Computed values

We ran HSE06-D3(BJ)//r2SCAN+rVV10 on the reaction Cl* + H* → HCl(g) (recombinative desorption) at neighbouring atoms of two dimers in one row (Si-Cl and Si-H) on otherwise H-covered Si(001)-2×1 at ε∥ = +1.5% (lateral cell area of 2.44 nm²) (remark: r2SCAN+rVV10 missed its lab check on barriers; a lower path may exist) and found that its ΔE‡ is 2.95 eV, its reverse activation barrier measured from the adsorbed final state is 0.09 eV and its effective energy barrier including the desorption step (largest climb from any state to any later state) is 3.12 eV.
When the reaction O-H* + Ru(acac)3 → O-Ru(acac)2* + Hacac (Ru(acac)3 = tris(acetylacetonato)ruthenium) at a full inhibitor layer of (dimethylamino)trimethylsilane (bound by SiMe3(NMe2) + H* → SiC3H9* + C2H7N; 2.8 per nm²) on amorphous SiO2 with 4.1 OH per nm² (1.45 nm² cell) is calculated with optB88-vdW//r2SCAN+rVV10 (remark: not checked against measurements; crowded by its periodic images; from a constrained structure, not a true saddle; one patch of a glass that a learned potential made; the slab has a lower form), the ETS − EIS, with the adsorbed state as initial state (IS) is 3.84 eV.